Computed values

V_O–H complex near the o-HfO2(100)/a-SiO2 interface, depth into orthorhombic HfO2 from interface 1: 0.7 Å
functional: HSE06
remark: one site in one model; the passivant doesn't stay bonded at the defect; the defect moves or rebonds away from this site; its depth differs with its charge; this method missed its lab check
Fermi energy, from the orthorhombic HfO2 VBM, at which charge states +3 and +1 are equally stable: 3.76 eV